Relaxed structures from a DFT study of the reaction H2* → 2 H* on Al/Sc-terminated Al3Sc(111) precovered with 6.0 I per nm²

They can include metastable forms and reference structures, such as a clean host or a free molecule. Learned potentials proposed many of the starting structures, and made any amorphous part.

A slab (Al48I7Sc16), relaxed in rev-vdW-DF2 with the first 32 atoms held:
71
Lattice="11.5808 0 0 -5.7904 10.0292 0 0 0 22.5" pbc="T T F"
Sc 0 0 6
Al 2.895 0 6
Sc 5.79 0 6
Al 8.686 0 6
Al -1.448 2.507 6
Al 1.448 2.507 6
Al 4.343 2.507 6
Al 7.238 2.507 6
Sc -2.895 5.015 6
Al 0 5.015 6
Sc 2.895 5.015 6
Al 5.79 5.015 6
Al -4.343 7.522 6
Al -1.448 7.522 6
Al 1.448 7.522 6
Al 4.343 7.522 6
Al 1.448 0.836 8.364
Al 4.343 0.836 8.364
Al 7.238 0.836 8.364
Al 10.133 0.836 8.364
Sc 0 3.343 8.364
Al 2.895 3.343 8.364
Sc 5.79 3.343 8.364
Al 8.686 3.343 8.364
Al -1.448 5.85 8.364
Al 1.448 5.85 8.364
Al 4.343 5.85 8.364
Al 7.238 5.85 8.364
Sc -2.895 8.358 8.364
Al 0 8.358 8.364
Sc 2.895 8.358 8.364
Al 5.79 8.358 8.364
Al 5.803 1.667 10.717
Al -1.454 4.189 10.693
Al 1.459 4.199 10.722
Al 7.228 4.189 10.708
Al -2.889 6.687 10.677
Al 2.894 6.676 10.749
Sc 5.805 6.708 10.749
Al -4.359 9.217 10.711
Al 1.44 9.209 10.722
Al 4.349 9.2 10.716
Al -0.005 1.699 10.808
Sc 2.903 1.685 10.798
Sc 8.679 1.676 10.803
Al 4.352 4.191 10.793
Sc 0.002 6.692 10.793
Al -1.465 9.192 10.803
Al 4.447 2.545 13.113
Al -1.473 2.578 13.145
Al 1.378 2.559 13.097
Al 7.191 2.599 13.14
Al -0.037 4.937 13.096
Sc -2.902 5.035 13.094
Al 5.811 5.009 13.079
Al -4.263 7.545 13.08
Al -1.508 7.509 13.123
Al 4.286 7.513 13.102
Al 1.495 7.583 13.112
Al 2.904 9.932 13.093
Al -2.951 9.993 13.106
Sc 5.799 0.013 13.164
Sc 2.885 5.008 13.247
Sc 5.772 10.011 13.167
I 7.504 0.943 15.502
I -0.074 1.819 15.529
I 1.33 6.264 15.549
I 5.7 8.023 15.501
I -1.693 9.27 15.524
I 3.806 3.394 15.615
I -2.85 5.077 15.851
